Simulation summary

Co4HfZrSi4 [C2/m], (010) surface, 7.4 Å film
functional: GGA-PBEsol
surface energy σ: 2.88 J/m²